DFT results

The (001) surface of manganese diantimonide (MnSb<sub>2</sub>) [No. 205] (thickness t = 12.9 Å) was studied in HSE06, where its net moment equals 1.08 μB/atom. Fe substituting for Pt (next to 3 S and 3 Se) in a sheet of VPt3S4Se4 (1 in 9) was studied in HISS, where its computed widest gap near the Fermi level equals 0.559 eV, its computed gap between filled and empty levels equals 0.559 eV, its net spin moment of the cell equals 3 μB and its largest spin moment on one atom equals 1.387 μB. Within PBEsol, Mg2Sc3Ag [P4/mmm] is found to have a density of states within about 0.4 eV of the Fermi level of 1.078 states/eV per atom, a shear modulus (Hill average) of 28.77 GPa, a Young's modulus (Hill average) of 74.40 GPa, an elastic constant C11 of 82.42 GPa, an elastic constant C12 of 54.37 GPa and an elastic constant C13 of 50.91 GPa. TiPdGe [P31m] was studied in LDA, where its density of states within about 0.4 eV of the Fermi level equals 0.668 states/eV per atom. Within r2SCAN+SOC, the (100) surface of Ag<sub>2</sub>BaS<sub>2</sub>Se<sub>2</sub>Sn [No. 5] (thickness t = 4.1 Å) is found to have an ionization energy of 5.80 eV. P substituting for Si (site 10 of 11) in Sn3Si11C2 [P3m1] (9.09% P) was studied in LDA, where its density of states within about 0.4 eV of the Fermi level equals 0.219 states/eV per atom. In the lab, bulk Ca2Sn (Pnma) shows a band gap of 0.9 eV (298 K). Within PBEsol, the (110) surface of cubic dicalcium stannide (thickness t = 10.6 Å) is found to have a computed band gap of 0.56 eV. Within r²SCAN, AgLi<sub>2</sub>S<sub>3</sub>SeV [No. 8] (remark: doubtful: two programs disagree under PBEsol) is found to have a volume of 26.5 Å³/atom. The (11-20) surface of AlZn<sub>3</sub> [No. 166] (thickness t = 8.4 Å) was studied in TM (remark: doubtful: it includes the strain energy of another functional's geometry), where its surface energy equals 1.17 J/m2. Within vdW-DF-C09, ordered CdGeP<sub>0.5</sub>As<sub>1.5</sub> [No. 5] is found to have a computed band gap of 0.00 eV. Within PBEsol, a neutral Pd-on-Co antisite in CoNi<sub>5</sub>Pd [No. 107] (pure-element reservoirs, 35-atom supercell) is found to have a defect formation energy of 0.14 eV. Within r2SCAN+rVV10, AsMnS<sub>4</sub> [No. 12] is found to have a density of 3.724 g/cm³, a mean distance to the nearest neighbour of 2.338 Å and a mean distance from S to its 3 nearest neighbours of 2.379 Å.